{"compound": "Ru(acac)3(ads) on Ru(101̄5)", "system": "acac: acetylacetonate", "method": "RPBE//rev-vdW-DF2", "remark": "the same calculation in rev-vdW-DF2 missed its lab check on binding energies", "harmonic free energy of adsorption at 10 Pa (200 °C) [eV]": 0.29, "harmonic free energy of adsorption at 10 Pa (300 °C) [eV]": 0.67, "harmonic free energy of adsorption at 10 Pa (400 °C) [eV]": 1.05}
{"compound": "Al(C2H5)F2 adsorbed on Al-terminated γ-TiAl(110)", "method": "r2SCAN+rVV10//rev-vdW-DF2", "remark": "the same calculation in rev-vdW-DF2 missed its lab check on binding energies; the slab's lower magnetic state isn't used", "harmonic free energy of adsorption at 10 Pa (200 °C) [eV]": -0.88, "harmonic free energy of adsorption at 10 Pa (300 °C) [eV]": -0.60, "harmonic free energy of adsorption at 10 Pa (400 °C) [eV]": -0.33}
{"compound": "BHF2 adsorbed on Ir(211)", "method": "r2SCAN+rVV10//rev-vdW-DF2", "remark": "the same calculation in rev-vdW-DF2 missed its lab check on binding energies; some starts fell apart, so it may be short-lived", "harmonic free energy of adsorption at 10 Pa (200 °C) [eV]": 0.70, "harmonic free energy of adsorption at 10 Pa (300 °C) [eV]": 0.90, "harmonic free energy of adsorption at 10 Pa (400 °C) [eV]": 1.10}
{"compound": "Mo((CH3)3CN)2(N(CH3)2)2 adsorbed on Mo(111)", "method": "rev-vdW-DF2", "remark": "this method missed its lab check on binding energies; some starts fell apart, so it may be short-lived", "harmonic free energy of adsorption at 10 Pa (200 °C) [eV]": -2.86, "harmonic free energy of adsorption at 10 Pa (300 °C) [eV]": -2.45, "harmonic free energy of adsorption at 10 Pa (400 °C) [eV]": -2.04}
{"compound": "CH2CCHCCH adsorbed on Al/Ir-terminated IrAl(110)", "method": "rev-vdW-DF2", "remark": "this method missed its lab check on binding energies", "harmonic free energy of adsorption at 10 Pa (200 °C) [eV]": -2.03, "harmonic free energy of adsorption at 10 Pa (300 °C) [eV]": -1.70, "harmonic free energy of adsorption at 10 Pa (400 °C) [eV]": -1.38}
{"compound": "CH₄ on the Mo/Si-terminated (110) surface of tetragonal MoSi₂", "method": "optB88-vdW//rev-vdW-DF2", "remark": "the same calculation in rev-vdW-DF2 missed its lab check on binding energies", "harmonic free energy of adsorption at 10 Pa (200 °C) [eV]": 0.65, "harmonic free energy of adsorption at 10 Pa (300 °C) [eV]": 0.83, "harmonic free energy of adsorption at 10 Pa (400 °C) [eV]": 1.01}
{"compound": "AlH₃ on Al/Rh-terminated RhAl(110)", "method": "optB88-vdW//rev-vdW-DF2", "remark": "the same calculation in rev-vdW-DF2 missed its lab check on binding energies", "harmonic free energy of adsorption at 10 Pa (200 °C) [eV]": -1.89, "harmonic free energy of adsorption at 10 Pa (300 °C) [eV]": -1.67, "harmonic free energy of adsorption at 10 Pa (400 °C) [eV]": -1.45}
{"compound": "SiCl₂F₂ on (131)-oriented C54 TiSi₂ with a mixed Si/Ti terminating layer (crystal axes chosen so that a < b < c)", "method": "r2SCAN+rVV10//rev-vdW-DF2", "remark": "the same calculation in rev-vdW-DF2 missed its lab check on binding energies", "harmonic free energy of adsorption at 10 Pa (200 °C) [eV]": 0.47, "harmonic free energy of adsorption at 10 Pa (300 °C) [eV]": 0.71, "harmonic free energy of adsorption at 10 Pa (400 °C) [eV]": 0.95}
{"compound": "CH₂CHCHCO* on Rh(211)", "method": "optB88-vdW//rev-vdW-DF2", "remark": "the same calculation in rev-vdW-DF2 missed its lab check on binding energies", "harmonic free energy of adsorption at 10 Pa (200 °C) [eV]": -1.58, "harmonic free energy of adsorption at 10 Pa (300 °C) [eV]": -1.28, "harmonic free energy of adsorption at 10 Pa (400 °C) [eV]": -0.98}
{"compound": "AlFI₂* on Al-terminated Al₃Ta(110)", "method": "optB88-vdW//rev-vdW-DF2", "remark": "the same calculation in rev-vdW-DF2 missed its lab check on binding energies", "harmonic free energy of adsorption at 10 Pa (200 °C) [eV]": -1.24, "harmonic free energy of adsorption at 10 Pa (300 °C) [eV]": -0.96, "harmonic free energy of adsorption at 10 Pa (400 °C) [eV]": -0.69}
{"compound": "Al(N(CH₃)₂)I2 on the Al-terminated Al₃Ti(110) surface", "method": "optB88-vdW//rev-vdW-DF2", "remark": "the same calculation in rev-vdW-DF2 missed its lab check on binding energies", "harmonic free energy of adsorption at 10 Pa (200 °C) [eV]": -1.21, "harmonic free energy of adsorption at 10 Pa (300 °C) [eV]": -0.91, "harmonic free energy of adsorption at 10 Pa (400 °C) [eV]": -0.62}
{"compound": "EtCpH adsorbed on Al/Co-terminated CoAl(110)", "system": "EtCpH: 1-ethylcyclopentadiene", "method": "optB88-vdW//rev-vdW-DF2", "remark": "the same calculation in rev-vdW-DF2 missed its lab check on binding energies", "harmonic free energy of adsorption at 10 Pa (200 °C) [eV]": -0.37, "harmonic free energy of adsorption at 10 Pa (300 °C) [eV]": -0.06, "harmonic free energy of adsorption at 10 Pa (400 °C) [eV]": 0.24}
{"compound": "SiClI₃* on Si-terminated Mo₅Si₃(110)", "method": "RPBE//rev-vdW-DF2", "remark": "the same calculation in rev-vdW-DF2 missed its lab check on binding energies; some starts fell apart, so it may be short-lived", "harmonic free energy of adsorption at 10 Pa (200 °C) [eV]": 0.76, "harmonic free energy of adsorption at 10 Pa (300 °C) [eV]": 1.04, "harmonic free energy of adsorption at 10 Pa (400 °C) [eV]": 1.31}
{"compound": "AlH₂I* on Cu(111)", "method": "r2SCAN+rVV10//rev-vdW-DF2", "remark": "the same calculation in rev-vdW-DF2 missed its lab check on binding energies", "harmonic free energy of adsorption at 10 Pa (200 °C) [eV]": -1.20, "harmonic free energy of adsorption at 10 Pa (300 °C) [eV]": -0.94, "harmonic free energy of adsorption at 10 Pa (400 °C) [eV]": -0.69}
{"compound": "SiI3N(C(CH3)(NCH3))(CH3) adsorbed on Ni/Si-terminated NiSi(111)", "method": "r2SCAN+rVV10//rev-vdW-DF2", "remark": "the same calculation in rev-vdW-DF2 missed its lab check on binding energies; a lower, chelated state may have been missed; some starts fell apart, so it may be short-lived", "harmonic free energy of adsorption at 10 Pa (200 °C) [eV]": 0.24, "harmonic free energy of adsorption at 10 Pa (300 °C) [eV]": 0.59, "harmonic free energy of adsorption at 10 Pa (400 °C) [eV]": 0.93}
{"compound": "Br* on Si-terminated NbSi₂(101̄2) (* = surface-bound atom)", "method": "rev-vdW-DF2", "remark": "this method missed its lab check on binding energies", "harmonic free energy of adsorption at 10 Pa (200 °C) [eV]": -2.26, "harmonic free energy of adsorption at 10 Pa (300 °C) [eV]": -2.05, "harmonic free energy of adsorption at 10 Pa (400 °C) [eV]": -1.85}